Crystal; Functional; Remark; Result
P63mc MoN(11-20) on Fd-3m ZnGa2O4(111), fit 2; r²SCAN+rVV10 with HSE06 band edges; this method failed a lab check: a barrier's change between two metals on one substrate; "electron barrier 0.795 eV; hole barrier 3.62 eV"
CaI2(0001) (P-3m1)/MoTe2(0001) (P63/mmc) interface; r²SCAN+rVV10 with HSE06 band edges; -; "valence offset (film less substrate) -1.85 eV; conduction offset (film less substrate) 1.22 eV"